First-principles data

When orthorhombic Au3InSb2 [Cmcm, orthorhombic] (-1% [100] uniaxial strain) is calculated with DFT (r2SCAN), the volume is 23.3 Å³/atom.
When orthorhombic Y3ZrAs4 [Cmmm, orthorhombic] is calculated with DFT-PBEsol, the formation energy is -1.49 eV/atom.
We ran RPA@r2SCAN on tetragonal Ca2AlBiO6 [I4/m, tetragonal] and found that its formation energy is -2.49 eV/atom.
We ran SCAN+rVV10 on rhombohedral Cs3In3As2 [R-3m, rhombohedral] (remark: doubtful: the average over energy may be far from the value at the Fermi level itself, and can even change the other way) and found that its density of states within about 0.2 eV of the Fermi level is 1.132 states/eV per atom.
We ran PET-OMat-S (machine-learned potential) on trigonal RhAl5 [P-3m1, trigonal] and found that its formation energy is -0.26 eV/atom.
When hexagonal Zr3PtGa5 [P-62m, hexagonal] is calculated with DFT-PBEsol, the volume is 17.1 Å³/atom.
When orthorhombic ordered In0.2Al0.8N [Imm2, orthorhombic] is calculated with DFT-PBEsol, the static dielectric constant is 9.3.
When monoclinic CuCPS [Cm, monoclinic] is calculated with hybrid DFT (HSE06), the computed band gap is 0.44 eV.